HSE12s run on LaRh2Si2N in I4/mmm, (100) surface, 6.0 Å film (remark: doubtful: it includes the strain energy of another functional's geometry) finished: γ_surf = 1.94 J m-2
PET-OMat-S (machine-learned potential) run on Ta3S4 in P63/m, (0001) surface, 6.6 Å film finished: γ_surf = 0.95 J m-2
r2SCAN meta-GGA run on (11-20)-oriented ZnKP surface in P-6m2, 12.1 Å thick finished: γ_surf = 0.58 J m-2
HSE12s run on (100)-oriented AgSbSe3 surface in C2/m, 13.6 Å thick (remark: doubtful: it includes the strain energy of another functional's geometry) finished: γ_surf = 0.31 J m-2
r2SCAN meta-GGA run on Pb2PdCl6 in P21/c, (001) surface, 16.1 Å film finished: γ_surf = 0.18 J m-2
vdW-DF3-opt1 run on (100)-oriented SnPtRuSc surface in I-4m2, 6.4 Å thick (remark: doubtful: it includes the strain energy of another functional's geometry) finished: γ_surf = 1.82 J m-2
HSE06 hybrid DFT run on (100)-oriented SnCs2Cl2I2 surface in I4/mmm, 13.8 Å thick finished: γ_surf = 0.12 J m-2
DFT (PBEsol) run on cubic Ca2Sn in Fm-3m, (311) surface, 11.3 Å film finished: γ_surf = 0.99 J m-2
PET-MAD-S 1.6 (machine-learned potential) run on (001)-oriented Rh2Ta surface in Cmcm, 5.8 Å thick finished: γ_surf = 2.71 J m-2
DFT-LDA run on (110)-oriented Cr4Mo3 surface in I4/mmm, 4.2 Å thick (remark: doubtful: it includes the strain energy of another functional's geometry) finished: γ_surf = 3.24 J m-2
r2SCAN+rVV10 run on (100)-oriented AuPdSrSi2 surface in I-4m2, 8.7 Å thick (remark: doubtful: it includes the strain energy of another functional's geometry) finished: γ_surf = 1.20 J m-2
DFT (PBEsol) run on Mg4CuZn in I422, (100) surface, 9.8 Å film finished: γ_surf = 1.05 J m-2